{"compound": "trigonal LiCdBiF₆", "space_group": "P3", "method": "PBEsol", "stiffness matrix element C13 [GPa]": 64.33, "stiffness matrix element C33 [GPa]": 136.8, "stiffness matrix element C44 [GPa]": 41.32, "Hill-averaged Poisson ratio": 0.325, "v_L (polycrystal) [km s⁻¹]": 4.200, "polycrystalline transverse sound velocity [km s⁻¹]": 2.136}
{"compound": "tetragonal WVIr₂", "space_group": "P4/mmm", "method": "PBEsol", "stiffness matrix element C13 [GPa]": 237.0, "stiffness matrix element C33 [GPa]": 506.0, "stiffness matrix element C44 [GPa]": 201.7, "orientationally averaged unscreened plasma frequency [eV]": 7.161, "basal-plane Drude plasma energy ħω_p [eV]": 7.514, "Drude plasma frequency for light polarized along c [eV]": 6.395}
{"compound": "Ti2SiSn", "space_group": "I-4m2", "method": "PBEsol", "stiffness matrix element C13 [GPa]": 50.88, "stiffness matrix element C33 [GPa]": 257.6, "stiffness matrix element C44 [GPa]": 57.56, "orientationally averaged unscreened plasma frequency [eV]": 4.002, "basal-plane Drude plasma energy ħω_p [eV]": 3.865, "Drude plasma frequency for light polarized along c [eV]": 4.261}
{"compound": "tetragonal KAuO", "space_group": "I4/mmm", "method": "HISS", "stiffness matrix element C13 [GPa]": 16.61, "stiffness matrix element C33 [GPa]": 57.13, "stiffness matrix element C44 [GPa]": 9.83, "Hill-averaged Poisson ratio": 0.303, "v_L (polycrystal) [km s⁻¹]": 2.943, "polycrystalline transverse sound velocity [km s⁻¹]": 1.565}
{"compound": "tetragonal ScRhIr₂", "space_group": "P4/mmm", "method": "HSE06", "stiffness matrix element C13 [GPa]": 199.3, "stiffness matrix element C33 [GPa]": 348.9, "stiffness matrix element C44 [GPa]": 172.5, "Hill-averaged Poisson ratio": 0.280, "v_L (polycrystal) [km s⁻¹]": 5.321, "polycrystalline transverse sound velocity [km s⁻¹]": 2.942}
{"compound": "ScYInGa", "space_group": "P4mm", "method": "PBEsol", "stiffness matrix element C13 [GPa]": 66.17, "stiffness matrix element C33 [GPa]": 85.14, "stiffness matrix element C44 [GPa]": 54.58, "orientationally averaged unscreened plasma frequency [eV]": 3.672, "basal-plane Drude plasma energy ħω_p [eV]": 3.733, "Drude plasma frequency for light polarized along c [eV]": 3.547}
{"compound": "LaInS2", "space_group": "R-3m", "method": "PBEsol", "stiffness matrix element C13 [GPa]": 32.14, "stiffness matrix element C33 [GPa]": 65.53, "stiffness matrix element C44 [GPa]": 22.36, "Hill-averaged Poisson ratio": 0.296, "v_L (polycrystal) [km s⁻¹]": 3.861, "polycrystalline transverse sound velocity [km s⁻¹]": 2.077}
{"compound": "hexagonal FrInTe₂", "space_group": "P6₃/mmc", "method": "LDA", "stiffness matrix element C13 [GPa]": 22.08, "stiffness matrix element C33 [GPa]": 59.72, "stiffness matrix element C44 [GPa]": 14.82, "Hill-averaged Poisson ratio": 0.320, "v_L (polycrystal) [km s⁻¹]": 2.696, "polycrystalline transverse sound velocity [km s⁻¹]": 1.389}
{"compound": "tetragonal BaHN", "space_group": "I4mm", "method": "PBEsol", "stiffness matrix element C13 [GPa]": 28.07, "stiffness matrix element C33 [GPa]": 102.1, "stiffness matrix element C44 [GPa]": 8.31, "Hill-averaged Poisson ratio": 0.332, "v_L (polycrystal) [km s⁻¹]": 3.941, "polycrystalline transverse sound velocity [km s⁻¹]": 1.974}
{"compound": "tetragonal V₂Ru", "space_group": "I4/mmm", "method": "r2SCAN", "stiffness matrix element C13 [GPa]": 155.0, "stiffness matrix element C33 [GPa]": 442.1, "stiffness matrix element C44 [GPa]": 102.2, "Hill-averaged Poisson ratio": 0.307, "v_L (polycrystal) [km s⁻¹]": 6.889, "polycrystalline transverse sound velocity [km s⁻¹]": 3.634}
{"compound": "rhombohedral MgAgI₃", "space_group": "R3̄", "method": "PBEsol", "stiffness matrix element C13 [GPa]": 4.89, "stiffness matrix element C33 [GPa]": 11.34, "stiffness matrix element C44 [GPa]": 2.64, "Hill-averaged Poisson ratio": 0.299, "v_L (polycrystal) [km s⁻¹]": 2.100, "polycrystalline transverse sound velocity [km s⁻¹]": 1.124}
{"compound": "tetragonal RbLiCaSe₂", "space_group": "I4̄m2", "method": "PBEsol", "stiffness matrix element C13 [GPa]": 8.42, "stiffness matrix element C33 [GPa]": 27.56, "stiffness matrix element C44 [GPa]": 1.04, "Hill-averaged Poisson ratio": 0.363}
{"compound": "IrPt", "space_group": "P4/nmm", "method": "r2SCAN", "stiffness matrix element C13 [GPa]": 234.0, "stiffness matrix element C33 [GPa]": 444.3, "stiffness matrix element C44 [GPa]": 127.0, "Hill-averaged Poisson ratio": 0.317, "v_L (polycrystal) [km s⁻¹]": 4.749, "polycrystalline transverse sound velocity [km s⁻¹]": 2.457}
{"compound": "tetragonal TiSiC₂", "space_group": "P4̄m2", "method": "LDA", "stiffness matrix element C13 [GPa]": 146.4, "stiffness matrix element C33 [GPa]": 312.2, "stiffness matrix element C44 [GPa]": 48.08, "Hill-averaged Poisson ratio": 0.366, "v_L (polycrystal) [km s⁻¹]": 8.722, "polycrystalline transverse sound velocity [km s⁻¹]": 4.007}
{"compound": "Ag2AuTlTiSe4", "space_group": "P-42m", "method": "HSE12", "stiffness matrix element C13 [GPa]": 25.67, "stiffness matrix element C33 [GPa]": 53.61, "stiffness matrix element C44 [GPa]": 4.06, "Hill-averaged Poisson ratio": 0.426, "v_L (polycrystal) [km s⁻¹]": 2.554, "polycrystalline transverse sound velocity [km s⁻¹]": 0.917}
{"compound": "tetragonal Zr₂Sn", "space_group": "I4/mmm", "method": "HISS", "stiffness matrix element C13 [GPa]": 74.68, "stiffness matrix element C33 [GPa]": 191.1, "stiffness matrix element C44 [GPa]": 89.50, "Hill-averaged Poisson ratio": 0.256}
{"compound": "trigonal RuIr₂Ag", "space_group": "P3m1", "method": "HSE06", "stiffness matrix element C13 [GPa]": 144.7, "stiffness matrix element C33 [GPa]": 389.9, "stiffness matrix element C44 [GPa]": 50.53, "Hill-averaged Poisson ratio": 0.337, "v_L (polycrystal) [km s⁻¹]": 4.740, "polycrystalline transverse sound velocity [km s⁻¹]": 2.351}
{"compound": "tetragonal LaAgOSe", "space_group": "P4/nmm", "method": "HSE06", "stiffness matrix element C13 [GPa]": 47.06, "stiffness matrix element C33 [GPa]": 86.37, "stiffness matrix element C44 [GPa]": 31.35, "Hill-averaged Poisson ratio": 0.283, "v_L (polycrystal) [km s⁻¹]": 4.115, "polycrystalline transverse sound velocity [km s⁻¹]": 2.264}
{"compound": "tetragonal YTi₂TaO₈", "space_group": "I4̄m2", "method": "PBEsol", "stiffness matrix element C13 [GPa]": 128.7, "stiffness matrix element C33 [GPa]": 400.3, "stiffness matrix element C44 [GPa]": 40.56, "Hill-averaged Poisson ratio": 0.357, "v_L (polycrystal) [km s⁻¹]": 7.091, "polycrystalline transverse sound velocity [km s⁻¹]": 3.347}
{"compound": "tetragonal LiCd₂GaO₄", "space_group": "I4̄2m", "method": "PBEsol", "stiffness matrix element C13 [GPa]": 85.06, "stiffness matrix element C33 [GPa]": 120.2, "stiffness matrix element C44 [GPa]": 41.58, "Hill-averaged Poisson ratio": 0.368, "v_L (polycrystal) [km s⁻¹]": 4.662, "polycrystalline transverse sound velocity [km s⁻¹]": 2.130}
{"compound": "trigonal LaCu₂InO₄", "space_group": "P3̄m1", "method": "PBEsol", "stiffness matrix element C13 [GPa]": 92.86, "stiffness matrix element C33 [GPa]": 244.4, "stiffness matrix element C44 [GPa]": 10.59, "Hill-averaged Poisson ratio": 0.404, "v_L (polycrystal) [km s⁻¹]": 4.966, "polycrystalline transverse sound velocity [km s⁻¹]": 1.995}
{"compound": "tetragonal AuCu₂Zn", "space_group": "I4̄m2", "method": "PBEsol", "stiffness matrix element C13 [GPa]": 141.1, "stiffness matrix element C33 [GPa]": 188.1, "stiffness matrix element C44 [GPa]": 59.09, "Hill-averaged Poisson ratio": 0.383, "v_L (polycrystal) [km s⁻¹]": 4.146, "polycrystalline transverse sound velocity [km s⁻¹]": 1.803}
{"compound": "tetragonal Y₂ZnAl", "space_group": "P4/mmm", "method": "PBEsol", "stiffness matrix element C13 [GPa]": 54.85, "stiffness matrix element C33 [GPa]": 98.00, "stiffness matrix element C44 [GPa]": 63.20, "orientationally averaged unscreened plasma frequency [eV]": 3.331, "basal-plane Drude plasma energy ħω_p [eV]": 3.425, "Drude plasma frequency for light polarized along c [eV]": 3.135}
{"compound": "rhombohedral GeHfO₃", "space_group": "R3m", "method": "PBEsol", "stiffness matrix element C13 [GPa]": 82.98, "stiffness matrix element C33 [GPa]": 124.9, "stiffness matrix element C44 [GPa]": 40.87, "Hill-averaged Poisson ratio": 0.335, "v_L (polycrystal) [km s⁻¹]": 5.119, "polycrystalline transverse sound velocity [km s⁻¹]": 2.548}
{"compound": "tetragonal Y₂RuAl", "space_group": "P4/mmm", "method": "PBEsol", "stiffness matrix element C13 [GPa]": 67.42, "stiffness matrix element C33 [GPa]": 100.3, "stiffness matrix element C44 [GPa]": 49.26, "orientationally averaged unscreened plasma frequency [eV]": 4.535, "basal-plane Drude plasma energy ħω_p [eV]": 4.370, "Drude plasma frequency for light polarized along c [eV]": 4.849}
{"compound": "Hf2WIn", "space_group": "P4/mmm", "method": "PBEsol", "stiffness matrix element C13 [GPa]": 110.6, "stiffness matrix element C33 [GPa]": 162.1, "stiffness matrix element C44 [GPa]": 85.37, "orientationally averaged unscreened plasma frequency [eV]": 4.112, "basal-plane Drude plasma energy ħω_p [eV]": 4.338, "Drude plasma frequency for light polarized along c [eV]": 3.615}
{"compound": "Y2AgCu", "space_group": "P4/mmm", "method": "HSE06", "stiffness matrix element C13 [GPa]": 46.40, "stiffness matrix element C33 [GPa]": 109.0, "stiffness matrix element C44 [GPa]": 35.28, "Hill-averaged Poisson ratio": 0.288, "v_L (polycrystal) [km s⁻¹]": 4.189, "polycrystalline transverse sound velocity [km s⁻¹]": 2.284}
{"compound": "rhombohedral KRhSe₂", "space_group": "R3̄m", "method": "PBEsol", "stiffness matrix element C13 [GPa]": 36.21, "stiffness matrix element C33 [GPa]": 67.41, "stiffness matrix element C44 [GPa]": 29.33, "Hill-averaged Poisson ratio": 0.274, "v_L (polycrystal) [km s⁻¹]": 4.214, "polycrystalline transverse sound velocity [km s⁻¹]": 2.350}
{"compound": "tetragonal BeAg₂GeS₄", "space_group": "I4̄2m", "method": "LDA", "stiffness matrix element C13 [GPa]": 72.63, "stiffness matrix element C33 [GPa]": 135.1, "stiffness matrix element C44 [GPa]": 37.26, "Hill-averaged Poisson ratio": 0.345, "v_L (polycrystal) [km s⁻¹]": 5.023, "polycrystalline transverse sound velocity [km s⁻¹]": 2.443}
{"compound": "tetragonal Hf₂IrAg", "space_group": "P4/mmm", "method": "PBEsol", "stiffness matrix element C13 [GPa]": 150.7, "stiffness matrix element C33 [GPa]": 225.7, "stiffness matrix element C44 [GPa]": 69.07, "Hill-averaged Poisson ratio": 0.377, "v_L (polycrystal) [km s⁻¹]": 3.983, "polycrystalline transverse sound velocity [km s⁻¹]": 1.771}
{"compound": "rhombohedral Ti₂InS", "space_group": "R3m", "method": "PBEsol", "stiffness matrix element C13 [GPa]": 80.71, "stiffness matrix element C33 [GPa]": 185.4, "stiffness matrix element C44 [GPa]": 81.21, "Hill-averaged Poisson ratio": 0.258, "v_L (polycrystal) [km s⁻¹]": 5.782, "polycrystalline transverse sound velocity [km s⁻¹]": 3.303}
{"compound": "Sc2TiGaO", "space_group": "P4/mmm", "method": "HSE06", "stiffness matrix element C13 [GPa]": 71.31, "stiffness matrix element C33 [GPa]": 244.5, "stiffness matrix element C44 [GPa]": 57.28, "highest spin moment of any atom [μ_B]": 0.810, "Hill-averaged Poisson ratio": 0.256, "v_L (polycrystal) [km s⁻¹]": 6.499}